Calculated properties

Ag2 Cu1 (I4/mcm); vdW-DF-C09; ΔH$_f$ 0.13 eV/atom
Mo1 N4 Ti2 V1 (P3m1); PBEsol; ΔH$_f$ -1.27 eV/atom
Ba1 Cu1 S3 Sc1 (Cmcm); vdW-DF2 (remark: doubtful: it includes the strain energy of another functional's geometry); ΔH$_f$ -1.86 eV/atom
Li2CuGaF6 (C2/m); SevenNet-l3i5 (machine-learned potential); ΔH$_f$ -2.44 eV/atom
La2 Mg1 O6 Sn1 (R-3); r2SCAN; ΔH$_f$ -3.06 eV/atom
Hg1 Mg1 Sb4 Si2 (I-4); LDA; ΔH$_f$ 0.05 eV/atom
TaTiWMo (F-43m); PET-OMat-S (machine-learned potential); ΔH$_f$ -0.06 eV/atom
Sc3 Zr1 (P4/mmm); LDA; ΔH$_f$ 0.02 eV/atom
CuGa3Sb2Te2 (P-4m2); r2SCAN; ΔH$_f$ -0.28 eV/atom
As2 Hf1 Mg1 (R-3m); BEEF-vdW; ΔH$_f$ -0.72 eV/atom
S2 Se1 Sn2 Te1 (P3m1); vdW-DF-cx; ΔH$_f$ -0.38 eV/atom
Al1 As7 Ga3 In3 (R3m); SevenNet-l3i5 (machine-learned potential); ΔH$_f$ -0.30 eV/atom
O1 Pd4 S3 (I-42m); PBEsol; ΔH$_f$ -0.41 eV/atom
As1 Cu1 Pd1 (F-43m); PET-OMat-S (machine-learned potential); ΔH$_f$ -0.10 eV/atom
Al5 Co2 Ga1 Ti4 (I4/mmm); r2SCAN; ΔH$_f$ -0.50 eV/atom
Ti4C3 (Cmmm); r2SCAN; ΔH$_f$ -0.96 eV/atom
Al1 Hf3 N2 (Immm); PET-OMAD-S (machine-learned potential); ΔH$_f$ -0.97 eV/atom
Cl6 Cs2 Ti1 (P-3m1); PBEsol; ΔH$_f$ -1.92 eV/atom; vs lab value: Cl6 Cs2 Ti1 (Fm-3m): formation enthalpy -1797 kJ/mol
ScNb2Al (P4/mmm); PBEsol; ΔH$_f$ -0.14 eV/atom
Ga1 Ni2 Zr2 (Cmmm); LDA (remark: doubtful: it includes the strain energy of another functional's geometry); ΔH$_f$ -0.57 eV/atom
B5N2P2As (Cm); r2SCAN; ΔH$_f$ -0.28 eV/atom
Nb1 O4 Sc1 (Cmc2$_1$); HSE06; ΔH$_f$ -3.10 eV/atom
In3 Li1 (I4/mmm); OFR2; ΔH$_f$ -0.18 eV/atom
Al8 Hf1 Y3 (P3m1); HSE06 (remark: doubtful: it includes the strain energy of another functional's geometry); ΔH$_f$ -0.54 eV/atom